Simulation summary

Q: What does r2SCAN give for K on Ga's site in wurtzite GaN (P63mc) (charge -2, atom: Ga with 4 N at 1.86 to 1.98 Å, 3.2 Å from the defect)?
A: The net Bader charge on Ga in the ground state is 1.61 e and the Bader charge difference Δq of Ga (defective minus pristine crystal) is 0.00 e.

Task: estimate the r2SCAN result for a vacancy–Ca defect pair (V_O–Ca_Ga) in monoclinic Ga2O3 (charge state -1, O site with 3 Ga neighbours at 1.84–1.94 Å and Ga site with 6 O neighbours at 1.94–2.07 Å) (remark: the vacancy's electrons may be shared out unevenly).
Answer: Ga Bader charge (mean of 2 atoms, 2.3 Å from defect centre) 1.29 e, O Bader charge (mean of 4 atoms, 2.5 Å from defect centre) -1.33 e, net atomic charge from Bader analysis for one O atom 2.8 Å from the center of the defect -1.32 e, net atomic charge from Bader analysis for one O atom 2.9 Å from the center of the defect -1.32 e, O Bader charge (mean of 2 atoms, 3.0 Å from defect centre) -1.29 e and net atomic charge from Bader analysis for one O atom 3.2 Å from the center of the defect -1.32 e